DFT results

| compound | space group | method | shear modulus [GPa] | Young's modulus [GPa] | Poisson ratio | density [g/cm³] | hydrostatic bulk modulus [GPa] | universal anisotropy index | measured |
|---|---|---|---|---|---|---|---|---|---|
| triclinic MgMo2O2(PO4)2 | P-1 | r2SCAN+U | 69.6 | 172 | 0.24 | 4.05 | 106 | 1.1 | - |
| AgCd2GaSe4 | I-42m | r2SCAN+rVV10 | 15.7 | 43.1 | 0.37 | 5.65 | 56.9 | 1.1 | AgCd2GaSe4 (orthorhombic wurtzite superstructure): density = 5.763 g/cm³ (calculated from lattice parameters) |